Crystal	Space group	Case	Theory	Remark	Total magnetic moment per atom [μB per atom]
TiAl<sub>3</sub>Co<sub>2</sub>Cu<sub>4</sub>	Amm2, orthorhombic	-	r2SCAN	-	0.13
SrFeB	P4/nmm	(100) surface, 5.5 Å film	PBEsol	-	0.23
Mn<sub>4</sub>FeNi<sub>5</sub>(100) surface	C2/m, monoclinic	11.5 Å film	r2SCAN	-	2.32
rutile vanadium dioxide(101) surface	-	9.5 Å film	HSE06	-	0.33
CrAl3	-	(0001) film, about 9 Å thick, with In for the outermost Al	r2SCAN	-	0.75
inverse Heusler Mn<sub>2</sub>CoGe(110) surface	F-43m, cubic	8.0 Å film	LDA	doubtful: the run may have ended in a false, metastable or unconverged electronic or spin state	1.12
Sc<sub>3</sub>CoCu<sub>2</sub>	P4/mmm, tetragonal	-	r2SCAN	-	0.08
plutonium monoantimonide(001) surface	Fm-3m, cubic	6.2 Å film	WC	-	2.53
Ta<sub>2</sub>MnCuPt<sub>12</sub>	I4/mmm, tetragonal	-	r2SCAN	-	0.31
cesium hexachlororuthenate(IV)	Fm-3m, cubic	-	AM05	-	0.22
Ir<sub>2</sub>CoZn(11-20) surface	R3m, rhombohedral	4.0 Å film	PBEsol	-	0.53
Na<sub>3</sub>CoO<sub>2</sub>(100) surface	P4<sub>2</sub>/mnm, tetragonal	13.9 Å film	r2SCAN+rVV10	-	0.33
V<sub>3</sub>Se<sub>4</sub>(010) surface	C2/m, monoclinic	5.0 Å film	HSE06	not the ground state	0.33
double perovskite barium holmium niobate(110) surface	-	8.9 Å film	PBEsol	-	0.40
KAgReCl<sub>6</sub>	P312, trigonal	-	r2SCANh	-	0.33
Mn<sub>2</sub>FeSn(110) surface	F-43m, cubic	8.4 Å film	LDA	-	2.43